Simulation summary

Q: What does GGA-PBE give for FePd4 (space group R-3m)?
A: The D(E) averaged from about 0.2 eV below to about 0.2 eV above E_F is 1.182 states/eV per atom, the electron spin polarization in an energy window around E_F is -25.45 % and the maximum spin magnetic moment on a single atom is 3.081 μ_B.

Q: What does GGA-PBE give for PdPtSi₂ (space group P2₁/m) (remark: doubtful: the k-mesh, or the interpolation on it, may be too coarse)?
A: The D(E) averaged from about 0.2 eV below to about 0.2 eV above E_F is 0.235 states/eV per atom.

Q: What does GGA-PBEsol give for Hf₃Pt (space group P6₃/mmc) (external pressure of 2.5 GPa)?
A: The D(E) averaged from about 0.2 eV below to about 0.2 eV above E_F is 1.002 states/eV per atom.

Q: What does GGA-PBEsol give for Ca₂In₃As₃ (space group P4mm) (+0.5% axial strain in the [110] direction)?
A: The D(E) averaged from about 0.2 eV below to about 0.2 eV above E_F is 0.283 states/eV per atom, the strain energy is 0.102 meV atom⁻¹ and the applied uniaxial stress (σ > 0 for tension) is 0.297 GPa.

Q: What does GGA-PBE give for MnFePt₂ (space group P4/mmm) (remark: not the ground state)?
A: The D(E) averaged from about 0.2 eV below to about 0.2 eV above E_F is 0.690 states/eV per atom, the ⟨v_F⟩ is 4.406 10⁵ m/s, the electron spin polarization in an energy window around E_F is -35.70 % and the maximum spin magnetic moment on a single atom is 3.730 μ_B.

Task: estimate the GGA-PBEsol result for FeCo3 (space group Pmm2) (+1% biaxial strain in the (001) plane).
Answer: D(E) averaged from about 0.2 eV below to about 0.2 eV above E_F 1.153 states/eV per atom, ⟨v_F⟩ 2.172 10⁵ m/s, electron spin polarization in an energy window around E_F -52.77 %, maximum spin magnetic moment on a single atom 2.377 μ_B, strain energy 1.773 meV atom⁻¹ and avg. in-plane stress (+ = tension) 3.091 GPa

Task: estimate the GFN1-xTB (tight binding) result for Si₂GeC (space group P4̄m2) (uniaxial strain ∥ [110]: +1.6%, transverse dimensions constant).
Answer: D(E) averaged from about 0.2 eV below to about 0.2 eV above E_F 0.095 states/eV per atom, strain energy 2.373 meV atom⁻¹ and applied uniaxial stress (σ > 0 for tension) 3.002 GPa

Task: estimate the r2SCAN+rVV10 result for hcp gold.
Answer: D(E) averaged from about 0.2 eV below to about 0.2 eV above E_F 0.282 states/eV per atom and ⟨v_F⟩ 13.87 10⁵ m/s

Task: estimate the DFT-LDA result for Ti₂PtNiSi₄ (space group Pm) (+1% (001) biaxial strain).
Answer: D(E) averaged from about 0.2 eV below to about 0.2 eV above E_F 0.315 states/eV per atom, strain energy 1.855 meV atom⁻¹ and avg. in-plane stress (+ = tension) 2.196 GPa

Task: estimate the GGA-PBEsol result for HfZr₂CN₂ (space group Imm2) (+3.6% shear, axes [010] and [100]).
Answer: D(E) averaged from about 0.2 eV below to about 0.2 eV above E_F 0.279 states/eV per atom, strain energy 7.879 meV atom⁻¹ and shear stress 5.796 GPa

Task: estimate the GGA-PBE result for a free-standing 2D crystal of rhodium(IV) oxide (in the PtO₂ lattice).
Answer: D(E) averaged from about 0.2 eV below to about 0.2 eV above E_F 0.992 states/eV per atom

Q: What does GGA-PBE give for Ta₂WMo₂ (space group C2/m) (+1.5% (001) biaxial strain)?
A: The D(E) averaged from about 0.2 eV below to about 0.2 eV above E_F is 0.498 states/eV per atom.

Task: estimate the GGA-PBE result for tetragonal double perovskite Sr₂IrCoO₆.
Answer: D(E) averaged from about 0.2 eV below to about 0.2 eV above E_F 0.456 states/eV per atom, electron spin polarization in an energy window around E_F -58.78 % and maximum spin magnetic moment on a single atom 2.777 μ_B

Q: What does rev-vdW-DF2 give for AlB4N3Sb2 (space group Cm)?
A: The D(E) averaged from about 0.2 eV below to about 0.2 eV above E_F is 0.105 states/eV per atom.

Task: estimate the RPBE result for WC-type niobium(III) nitride (space group P6̄m2) (-1.5% (0001) biaxial strain).
Answer: D(E) averaged from about 0.2 eV below to about 0.2 eV above E_F 0.100 states/eV per atom, strain energy 11.45 meV atom⁻¹ and avg. in-plane stress (+ = tension) -11.28 GPa

Q: What does r²SCAN give for MnFe3 (space group Pm-3m)?
A: The D(E) averaged from about 0.2 eV below to about 0.2 eV above E_F is 0.631 states/eV per atom, the ⟨v_F⟩ is 4.196 10⁵ m/s, the electron spin polarization in an energy window around E_F is -53.33 % and the maximum spin magnetic moment on a single atom is 3.569 μ_B.

Q: What does GGA-PBEsol give for TaVCSi (space group R3m) (external pressure of 15 GPa)?
A: The D(E) averaged from about 0.2 eV below to about 0.2 eV above E_F is 0.881 states/eV per atom and the ⟨v_F⟩ is 3.487 10⁵ m/s.

Task: estimate the PBE+SOC result for TaTi₃Si₄ (space group Pmmm) (-3% axial strain in the [001] direction).
Answer: D(E) averaged from about 0.2 eV below to about 0.2 eV above E_F 0.610 states/eV per atom

Task: estimate the GGA-PBE result for IrPt₂PdSi₄ (space group Pm) (-1% (001) biaxial strain).
Answer: D(E) averaged from about 0.2 eV below to about 0.2 eV above E_F 0.246 states/eV per atom, strain energy 2.785 meV atom⁻¹ and avg. in-plane stress (+ = tension) -3.018 GPa

Q: What does DFT-LDA give for AlB2-type hafnium diboride (space group P6/mmm) (uniaxial strain ∥ [0001]: +1.6%, transverse dimensions constant)?
A: The D(E) averaged from about 0.2 eV below to about 0.2 eV above E_F is 0.098 states/eV per atom, the strain energy is 3.070 meV atom⁻¹ and the applied uniaxial stress (σ > 0 for tension) is 7.578 GPa.

Task: estimate the optB86b-vdW result for TaCuAl₂ (space group I4/mmm) (+2.25% shear, axes [100] and [001]).
Answer: D(E) averaged from about 0.2 eV below to about 0.2 eV above E_F 1.100 states/eV per atom, ⟨v_F⟩ 2.719 10⁵ m/s, strain energy 1.692 meV atom⁻¹ and shear stress 1.578 GPa

Task: estimate the GGA-PBE result for ZrTaN₂ (space group P6̄m2) (uniaxial strain ∥ [112̄0]: -2.25%, transverse dimensions constant).
Answer: D(E) averaged from about 0.2 eV below to about 0.2 eV above E_F 0.344 states/eV per atom, ⟨v_F⟩ 4.553 10⁵ m/s, strain energy 9.813 meV atom⁻¹ and applied uniaxial stress (σ > 0 for tension) -12.76 GPa

Task: estimate the r²SCAN result for PdPtPI (space group P3m1).
Answer: D(E) averaged from about 0.2 eV below to about 0.2 eV above E_F 0.800 states/eV per atom

Q: What does r²SCAN give for mercuric phosphide (space group Pn3̄m)?
A: The D(E) averaged from about 0.2 eV below to about 0.2 eV above E_F is 0.357 states/eV per atom.